First-principles data

compound & functional & remark & result \\
\hline
single Zr_Si defect 3.2 Å beneath the Si-terminated Mo₃Si(110) surface & rev-vdW-DF2 & - & h_Zr above the clean-surface top atomic plane -3.13 Å; Zr off-centering distance 0.11 Å; shortest Zr–Mo distance 2.73 Å; net charge on zirconium (Bader partitioning) 1.04 e; maximum displacement of the host atoms 0.21 Å \\
single Zr-for-Si substitution 1.9 Å under the mixed Co–Si termination of CoSi₂(110) & rev-vdW-DF2 & - & h_Zr above the clean-surface top atomic plane -1.75 Å; Zr off-centering distance 0.12 Å; shortest Zr–Co distance 2.40 Å; shortest Zr–Si distance 2.74 Å; net charge on zirconium (Bader partitioning) 1.38 e; maximum displacement of the host atoms 0.26 Å \\
Si-terminated TaSi₂(101̄2) with one Si atom in the surface plane replaced by Zr & rev-vdW-DF2 & - & h_Zr above the clean-surface top atomic plane 0.47 Å; Zr off-centering distance 0.74 Å; shortest Zr–Si distance 2.65 Å; shortest Zr–Ta distance 2.79 Å; net charge on zirconium (Bader partitioning) 0.84 e; maximum displacement of the host atoms 0.19 Å \\
Ti(0001) with one Ti atom 4.5 Å below the surface replaced by Zr & rev-vdW-DF2 & magnetic, but relaxed without spin & h_Zr above the clean-surface top atomic plane -4.48 Å; Zr off-centering distance 0.05 Å; shortest Zr–Ti distance 2.93 Å; net charge on zirconium (Bader partitioning) -0.34 e; maximum displacement of the host atoms 0.12 Å \\
substitutional Zr at the W site 3.1 Å below the Si-terminated (112) surface of tetragonal WSi₂ & rev-vdW-DF2 & - & h_Zr above the clean-surface top atomic plane -2.94 Å; Zr off-centering distance 0.20 Å; shortest Zr–Si distance 2.69 Å; shortest Zr–W distance 3.09 Å; net charge on zirconium (Bader partitioning) 1.20 e; maximum displacement of the host atoms 0.75 Å \\
Ti₅Si₃(0001) slab with one Zr atom substituted at the Si site 5.1 Å below its Si/Ti-terminated surface & rev-vdW-DF2 & - & h_Zr above the clean-surface top atomic plane -5.06 Å; Zr off-centering distance 0.14 Å; shortest Zr–Ti distance 2.67 Å; shortest Zr–Si distance 2.86 Å; net charge on zirconium (Bader partitioning) -0.40 e; maximum displacement of the host atoms 0.21 Å \\
Zr on one Ti site 2.2 Å below the TiN(100) surface & rev-vdW-DF2 & - & h_Zr above the clean-surface top atomic plane -2.17 Å; Zr off-centering distance 0.04 Å; shortest Zr–N distance 2.18 Å; shortest Zr–Ti distance 2.96 Å; net charge on zirconium (Bader partitioning) 1.84 e; maximum displacement of the host atoms 0.11 Å \\